| crystal | symmetry | method | electron effective mass at 26° from [111̄] [m_0] | electron effective mass at 19° from [011] [m_0] |
|---|---|---|---|---|
| CoAm₂S₂O₁₄Te₂ | P1̄, #2 | r2SCAN+U | 20 | 28 |